Calculated properties

Within MACE-MPA-0+D3(BJ) (machine-learned potential), Sn3S4Se2 [R3, #146] is found to have a bulk modulus K of 36 GPa.
Pb3S2Se [P21/m, #11] was studied in MACE-MPA-0 (machine-learned potential), where its bulk modulus K equals 47 GPa.